Computed values

| crystal | space group | system | method | remark | result |
|---|---|---|---|---|---|
| H2O2 adsorbed on fluorinated monoclinic HfO2(-111), with 18.3 F per nm² | - | coverage 0.76 per nm², intact | ωB97M-V//r²SCAN+rVV10 | not checked against measurements; the surface is metastable, as it has a lower form; a bond of the surface opens | electronic adsorption energy ΔE_ads, exothermic negative -1.05 eV |
| RhAl | Pm-3m | cleavage on the (100) plane, cut between atomic planes 1.49 Å apart, with Al outermost on one side and Rh on the other | r2SCAN meta-GGA | r2SCAN probably overstates the clean faces' magnetism | decohesion stress at 0.15 Å opening without atomic relaxation 19.5 GPa; decohesion stress at 0.3 Å opening without atomic relaxation 28.8 GPa; decohesion stress at 0.45 Å opening without atomic relaxation 32.7 GPa; decohesion stress at 0.6 Å opening without atomic relaxation 34.2 GPa; decohesion stress at 0.66 Å opening without atomic relaxation 34.3 GPa; decohesion stress at 0.8 Å opening without atomic relaxation 33.7 GPa |
| dried amorphous SiO2 substrate with exposed, strained silicon sites and 1.4 × 10¹⁴ free OH groups per cm² | - | surface Si atom (bonded to 3 O, and to N of the adsorbate; 1.0 Å below the adsorbate-free surface's top heavy atom) beside reacted trisilylamine (split into H6NSi2 (on Si) and SiH3 (on O)), areal coverage of 0.69 per square nanometer | HSE06 ΔSCF on r²SCAN+rVV10 geometries | its lab check passed, but had no case like this; one small patch, and a learned potential made the glass; the surface is metastable, as it has a lower form; other products may be lower | E_B(Si 2p3/2) (adsorbate-free surface E_vac = 0, calibrated to one experimental line) 108.79 eV; Si 2p3/2 relative binding energy (substrate line set to zero) -0.06 eV |
| amorphous indium gallium zinc oxide with an atomic ratio of In:Ga:Zn = 1:1:2 | - | O atom (bonded to 3 In and 1 Zn; 3.81 Å from the defect) at an O vacancy (charge 0; the missing O was bonded to 1 In, 1 Ga and 1 Zn; nearest metals Ga at 1.4 Å, In at 1.8 Å, Zn at 2.4 Å, Zn at 3.2 Å and Zn at 3.3 Å) | HSE06 on r²SCAN geometries | such values missed their lab check; a learned potential made the glass | C_Q (e²qQ/h) of ¹⁷O 2.80 MHz |
| diamond cubic Si | Fd-3m | C on Si's site next to a vacancy of Si, net spin 0 μB at charge 0 and 1 μB at charge -1 | DD-r²SCAN | the spin is unsure; may be a broken-symmetry spin state; such values missed their lab check | emission FWHM at 0 K for electron capture in charge state 0 0.14 eV; emission linewidth at 0 K for hole capture by the -1 charge state 0.14 eV |
| wurtzite aluminum nitride | P63mc, #186 | Ga on the Al site adjacent to a missing N atom, most stable configuration of each charge state | DD-r²SCAN | not checked against measurements | lowest principal value of the elastic dipole tensor for q = -1, E_F = E_VBM (positive = expansive) -1.8 eV; middle principal elastic dipole moment at charge -1, Fermi level at VBM (sign convention: positive expands the crystal) 0.2 eV; highest elastic dipole principal value for the defect with charge -1, Fermi level at the top of the valence band (expansion positive) 10.8 eV |
| adlayer of dmbd on Ru/Si-terminated CsCl-type RuSi(110) | - | 1.7 nm² cell, dmbd: 2,3-dimethylbutadiene | RPBE//rev-vdW-DF2 | not checked against measurements; a forced packing, past saturation | mean energy of adsorption per adsorbed species at 2.9 nm⁻² (more negative = stronger binding, zero = unbound) 1.02 eV; mean energy of adsorption per adsorbed species at 4.1 nm⁻² (more negative = stronger binding, zero = unbound) 1.80 eV |
| titanium (Ti) | P63/mmc, #194 | interstitial F atom, ground-state configuration, F adjacent to 6 Ti, F2 gas as the F reservoir | r2SCAN meta-GGA | not checked against measurements | solution energy E_sol excluding zero-point energy -3.97 eV; zero-point-corrected energy of solution ΔE_sol -3.94 eV |
| COH adsorbed on the N/Ti-terminated TiN(100) surface | - | - | rev-vdW-DF2 | - | Bader charge on the adsorbate (net) -0.21 e; adsorption-induced work function change at a coverage of one adsorbate per 1.07 nm² -0.03 eV; highest unscaled harmonic adsorbate frequency ω_max 3676 cm^-1 |
| RuAl(110) (clean surface) | - | C atom (bonded to 2 H and 2 C) of intact adsorbed (2,4-dimethylpentadienyl)(ethylcyclopentadienyl)ruthenium, areal coverage of 1.00 per square nanometer | r²SCAN on r²SCAN+rVV10 geometries | partly dissociated, with a bond stretched by over 18% | net Bader charge of the carbon atom in the ground state 0.06 e; final-state partial charge on C from Bader analysis, including the charge of the core hole -1.08 e; adsorbate Bader electron gain in the core-hole state (overstates charge transfer) 0.72 |
| SnO2 (P42/mnm) at a substitutional Hf doping level of 5.7×10²⁰/cm³ (2.08% of Sn positions) | - | neutral dopants in a periodic supercell, undoped r2SCAN lattice parameters, without SOC | TASK on r²SCAN geometries | not checked against measurements | doped-to-undoped conduction band velocity ratio at the filling level for one electron per dopant, corrected for supercell band folding 0.99; conduction-band spectral weight after unfolding, at the energy one electron per impurity atom would reach 98 %; site-projected CB weight on Hf (at the filling level for 1 electron/dopant) 0.3 %; replaced-atom character of the undoped conduction band at the energy corresponding to a filling of one electron per dopant 1.2 % |
| CHCHC(C)O adsorbed on Ru(10-15) | - | - | rev-vdW-DF2 | - | Bader charge on the adsorbate (net) -1.31 e; adsorption-induced work function change at a coverage of one adsorbate per 1.35 nm² -0.09 eV; highest unscaled harmonic adsorbate frequency ω_max 3062 cm^-1 |
| aqueous-phase reaction HF + Si(CH3)3(OSi(OH)3) → SiF(CH3)3 + Si(OH)4 | - | in pure water, 1 M undissociated molecules, continuum solvation only | PBE0-D3(BJ)/SMD//B3LYP-D4 | checked against only a few measurements; the continuum hydrates HF too weakly | Δ_rG(25 °C) -36.5 kJ mol⁻¹ |
| bixbyite In2O3 | Ia-3 | S on O's site, charge 0, atom: In with 5 O at 2.10 to 2.29 Å and 1 S at 2.49 Å, 2.5 Å from the defect | HSE06 ΔSCF on r²SCAN geometries | such values missed their lab check, which had only other elements | In 3d binding energy shift with respect to the corresponding site in the pristine bulk 0.10 eV; ΔE_B(In 3d) relative to the perfect-crystal In site average 0.12 eV |
| Zn adatom on free-standing graphene with a divacancy having 4 edge C atoms substituted by O | - | - | HSE06+rVV10 on r²SCAN+rVV10 geometries | not checked against measurements | ΔE‡ for passage through the sheet, relative to the landing site 2.63 eV |
| aqueous cleavage of the Si-P bond of SiH2(OH)-PH2 (a cluster model of phosphorus-doped silicon) by HF | - | extra explicit waters: 3, etchant: 1 M, mechanism: associative, path: alternative to the lowest found | r²SCAN-D4/SMD//B3LYP-D4 | this method missed its lab check | free energy of activation ΔG_act (25 °C, max. rise from reactants or any prior minimum) 49.7 kJ mol⁻¹ |